Computed values

compound & space group & theory & remark & result \\
\hline
Nb3B2 & P4/mbm & r²SCAN+SOC & The undoped crystal's own electrons and holes change the coefficient by 10 μV/K or more up to 10²¹ per cm³ at 300 K, up to 10²¹ at 600 K and up to 10²¹ at 900 K, and the second set's often at heavier doping and lower temperature too. Those values hang on the overlap, and on giving electrons and holes the same relaxation time. r2SCAN can close a real gap & undoped carriers of each sign (300 K) 6e+21 per cm³; undoped carriers of each sign (600 K) 6e+21 per cm³; undoped carriers of each sign (900 K) 6e+21 per cm³ \\
Sr3Al2As4 & C2/c & HSE06+SOC & - & undoped carriers of each sign (900 K) 1.4e+15 per cm³ \\
MgSb2Se4 & C2/m & HSE06+SOC & - & undoped carriers of each sign (600 K) 2.6e+14 per cm³; undoped carriers of each sign (900 K) 2.6e+16 per cm³ \\
CuAlTeS & Cc & r²SCAN+SOC & - & undoped carriers of each sign (900 K) 1.2e+15 per cm³ \\
Ba3Mg2Cu2P4 & P-3m1 & r²SCAN+SOC & The undoped crystal's own electrons and holes change the coefficient by 10 μV/K or more up to 10¹⁸ per cm³ at 300 K, up to 10¹⁹ at 600 K and up to 10²⁰ at 900 K, and the second set's often at heavier doping and lower temperature too. Those values hang on the gap, and on giving electrons and holes the same relaxation time. r2SCAN usually makes a gap too narrow. HSE06 gives these bands a gap of 0.72 eV & undoped carriers of each sign (300 K) 2.4e+17 per cm³; undoped carriers of each sign (600 K) 7.2e+18 per cm³; undoped carriers of each sign (900 K) 2.8e+19 per cm³ \\
AgC2O2 & P21/c & r²SCAN+SOC & - & undoped carriers of each sign (900 K) 9.1e+15 per cm³ \\
Cu2MgSiTeSe3 & Cm & r²SCAN+SOC & The undoped crystal's own electrons and holes change the coefficient by 10 μV/K or more up to 10¹⁸ per cm³ at 900 K, and the second set's often at heavier doping and lower temperature too. Those values hang on the gap, and on giving electrons and holes the same relaxation time. r2SCAN usually makes a gap too narrow. HSE06 gives these bands a gap of 1.70 eV & undoped carriers of each sign (600 K) 6.8e+14 per cm³; undoped carriers of each sign (900 K) 5.8e+16 per cm³ \\
AgCuAl2Te4 & I-42m & HSE06+SOC & - & undoped carriers of each sign (900 K) 8.4e+15 per cm³ \\
Zn2TeS & P-4m2 & r²SCAN+SOC & - & undoped carriers of each sign (600 K) 9.8e+13 per cm³; undoped carriers of each sign (900 K) 1.1e+16 per cm³ \\
Sc2O2Te & I4/mmm & r²SCAN+SOC & The undoped crystal's own electrons and holes change the coefficient by 10 μV/K or more up to 10¹⁹ per cm³ at 600 K and up to 10²⁰ at 900 K, and the second set's often at heavier doping and lower temperature too. Those values hang on the gap, and on giving electrons and holes the same relaxation time. r2SCAN usually makes a gap too narrow. HSE06 gives these bands a gap of 0.55 eV & undoped carriers of each sign (300 K) 1.2e+17 per cm³; undoped carriers of each sign (600 K) 9.3e+18 per cm³; undoped carriers of each sign (900 K) 4.6e+19 per cm³ \\
ScInTe3 & Cmc21 & r²SCAN+SOC & The undoped crystal's own electrons and holes change the coefficient by 10 μV/K or more up to 10¹⁸ per cm³ at 600 K and up to 10¹⁹ at 900 K, and the second set's often at heavier doping and lower temperature too. Those values hang on the gap, and on giving electrons and holes the same relaxation time. r2SCAN usually makes a gap too narrow. HSE06 gives these bands a gap of 0.86 eV & undoped carriers of each sign (300 K) 1.3e+15 per cm³; undoped carriers of each sign (600 K) 4.7e+17 per cm³; undoped carriers of each sign (900 K) 4.6e+18 per cm³ \\
HgGa4Sb4Te & R3m & HSE06+SOC & - & undoped carriers of each sign (300 K) 8.6e+14 per cm³; undoped carriers of each sign (600 K) 9.8e+16 per cm³; undoped carriers of each sign (900 K) 8.4e+17 per cm³ \\
Cu2Ga2SeS3 & C2 & r²SCAN+SOC & The undoped crystal's own electrons and holes change the coefficient by 10 μV/K or more up to 10¹⁸ per cm³ at 900 K, and the second set's often at heavier doping and lower temperature too. Those values hang on the gap, and on giving electrons and holes the same relaxation time. r2SCAN usually makes a gap too narrow. HSE06 gives these bands a gap of 1.93 eV & undoped carriers of each sign (600 K) 7e+14 per cm³; undoped carriers of each sign (900 K) 5.2e+16 per cm³ \\
BiSb3Te6 & R3m & HSE06+SOC & - & undoped carriers of each sign (300 K) 6.3e+17 per cm³; undoped carriers of each sign (600 K) 7e+18 per cm³; undoped carriers of each sign (900 K) 2.2e+19 per cm³ \\
inverse perovskite Ba3GeO & Pnma & r²SCAN+SOC & The undoped crystal's own electrons and holes change the coefficient by 10 μV/K or more up to 10¹⁹ per cm³ at 600 K and up to 10²⁰ at 900 K, and the second set's often at heavier doping and lower temperature too. Those values hang on the gap, and on giving electrons and holes the same relaxation time. r2SCAN usually makes a gap too narrow. HSE06 gives these bands a gap of 0.57 eV & undoped carriers of each sign (300 K) 4e+15 per cm³; undoped carriers of each sign (600 K) 1e+18 per cm³; undoped carriers of each sign (900 K) 9.5e+18 per cm³ \\
CuSn2As3 & Cc & r²SCAN+SOC & The undoped crystal's own electrons and holes change the coefficient by 10 μV/K or more up to 10¹⁹ per cm³ at 300 K, up to 10²⁰ at 600 K and up to 10²⁰ at 900 K, and the second set's often at heavier doping and lower temperature too. Those values, of which some even have their sign reversed, hang on the overlap, and on giving electrons and holes the same relaxation time. r2SCAN can close a real gap & undoped carriers of each sign (300 K) 8.5e+18 per cm³; undoped carriers of each sign (600 K) 2.9e+19 per cm³; undoped carriers of each sign (900 K) 6.3e+19 per cm³ \\